Q: What does SevenNet-l3i5 (machine-learned potential) give for ordered Ti0.5Hf0.5B (#38)?
A: The incompressibility is 197 GPa.

Q: What does GGA-PBEsol give for Ga3AlN3P (#156)?
A: The heat of formation is -0.4 eV per atom.

Task: estimate the PET-MAD-S 1.6 (machine-learned potential) result for In2GaAlSb4 (#25).
Answer: Debye temperature from elastic constants 224.3 K

Q: What does r2SCAN meta-GGA give for BeHgZnS3 (#156)?
A: The average volume per atom is 20 Å³ per atom.

Q: What does HSE06 hybrid DFT give for Cs2Ag2SeTe (#187)?
A: The average volume per atom is 36 Å³ per atom.

Task: estimate the SCAN+rVV10 result for NaAlPo2 (I4/mcm).
Answer: electron effective mass 0.24 m₀

Task: estimate the r2SCAN+rVV10 result for cubic MnZrF6 (Fm-3m) (-1% biaxial strain in the (001) plane).
Answer: average volume per atom 17 Å³ per atom

Task: estimate the r2SCAN meta-GGA result for Sr2Ru4Si3Ge (#38) (at a pressure of 5 GPa).
Answer: average volume per atom 18 Å³ per atom

Task: estimate the TM result for MoB3 (R-3m).
Answer: D(E) averaged from about 0.2 eV below to about 0.2 eV above EF 0.118 states/eV per atom

Q: What does CAM-B3LYP give for SnZn3Se4 (R3m)?
A: The calculated VBM–CBM gap is 3.4 eV.

Task: estimate the HSE06+D3(BJ) result for W2Mo2S7Se (#156) ((0001) in-plane biaxial strain of +0.75%).
Answer: calculated VBM–CBM gap 1.0 eV

Task: estimate the HSE06 hybrid DFT result for SnPb3S3Se (#160).
Answer: average volume per atom 27 Å³ per atom

Task: estimate the r2SCAN meta-GGA result for ordered Sr0.5Ca0.5O (#166) ((11-20) in-plane biaxial strain of -4.5%).
Answer: strain energy 46.68 meV/atom and half-trace of the in-plane stress tensor (compression negative) -11.09 GPa

Task: estimate the SevenNet-l3i5 (machine-learned potential) result for Cu2CdSiSeTe3 (#8).
Answer: average volume per atom 27 Å³ per atom

Task: estimate the r2SCAN meta-GGA result for CaSiN2 (I-42d).
Answer: wavenumber of the lowest-lying optical phonon at the Brillouin zone centre (negative if imaginary) 155.9 cm⁻¹

Q: What does HSE12 give for PdAl2 (Fm-3m) (+4.5% shear strain between [110] and [001])?
A: The calculated VBM–CBM gap is 0.0 eV.